| Compound | Symmetry | Case | Method | Result |
|---|---|---|---|---|
| InSc2N3 | C2/m | +4.5% shear deformation between [010] and [100] | GGA-PBEsol | average distance from each atom to its closest neighbor 2.236 Å; min. N–1NN distance 2.194 Å; first-shell N bond distance (max.) 2.340 Å |
| K2NaCl3 | P-3m1 | - | r2SCAN+D3(BJ) | theoretical lowest direct bandgap 5.899 eV |